DFT results

Compound	System	Theory	Remark	Alloy formation energy referenced to the corresponding ZrSnSe$_{4}$ and ZrSnS$_{4}$ sheets [meV atom⁻¹]
S3 Se1 Sn1 Zr1	2D slab	DFT-PBE	doubtful: it includes the strain energy of another functional's geometry	7.518